{"compound": "the reaction Ti(CH3)Cl3* + AlH2* → Ti(CH3)Cl2* + AlH2Cl* on Al-terminated Al3Ti(110)", "method": "rev-vdW-DF2", "d(Ti–Cl) at the transition state for the bond being cleaved [Å]": 3.39, "length of the forming Cl-Al bond in the transition state [Å]": 2.35, "rigid-slab imaginary frequency at the first-order saddle point, given as a positive number [1/cm]": 34, "net Bader charge on the adsorbate in the activated complex [e]": -2.05, "ΔE_ZPE‡ for the forward reaction [eV]": 0.00}
{"compound": "Ti(CH3)Cl3(ads) → Ti(CH3)Cl2(ads) + Cl(ads) on C54-TiSi2(131) (Si/Ti termination, a < b < c)", "method": "rev-vdW-DF2", "remark": "the barrier may be too low, as DFT didn't follow the whole path; it probably has a faster way to split", "d(Ti–Cl) at the transition state for the bond being cleaved [Å]": 3.69, "rigid-slab imaginary frequency at the first-order saddle point, given as a positive number [1/cm]": 25, "net Bader charge on the adsorbate in the activated complex [e]": -0.81, "ΔE_ZPE‡ for the forward reaction [eV]": -0.02}